At the RPBE on rescaled r²SCAN geometries level, the substitutional-interstitial Ti-N pair (Ti on the Al site) in ruthenium aluminide (Pm3̄m) (CsCl prototype, 108 atoms in the defect-free supercell) (remark: not checked against measurements; only an order of magnitude, with no vibrational entropy) shows a log10 of the equilibrium pairing constant (the pairs' concentration over the product of the lone atoms', all per host atom, in dilute solution at 100 °C) of 6.0 and a log10 of the equilibrium pairing constant (the pairs' concentration over the product of the lone atoms', all per host atom, in dilute solution at 400 °C) of 3.6.